Computed values

Crystal	Case	Method	Remark	Total in-plane IR intensity per cell (both components added) [km/mol]
α-cristobalite SiO₂(101) surface with 4.9 single silanol groups per nm²	band of the bend of CH bonded to two C and Ru (mixed with the C-C stretch of CH bonded to two C and Ru; the highest in wavenumber of 5 such; 2 modes per cell) at the reacting site before the step O-Ru(C5H5)* + H2O → O-Ru(OH)* + CpH (earlier: RuCp2 binds at O-H and loses Cp as CpH), lateral cell size 1.6 nm²	GGA-PBEsol	not checked against measurements; rough, from few k-points	2.9